formula	system	theory	remark	log10 of the ratio of the uptake rate on H-terminated Ge to that on HfO₂ at 150 °C	log10 of the ratio of the uptake rate on H-terminated Ge to that on HfO₂ at 250 °C	log10 of the ratio of the uptake rate on H-terminated Ge to that on HfO₂ at 350 °C
Ge(100)-(2×1):H with one H per dimer atom versus amorphous HfO₂ with 6.7 OH nm⁻²	initial uptake of tetrakis(dimethylamido)hafnium with no inhibitor, precursor at 10 Pa	transition-state theory on r2SCAN+rVV10 (no better than guessing on published processes)	this method missed its lab check on sticking probabilities; first steps on ideal surfaces, not a film's selectivity; one patch of a glass that a learned potential made; this approach missed its lab check on selectivity	-2.6	-3.3	-3.8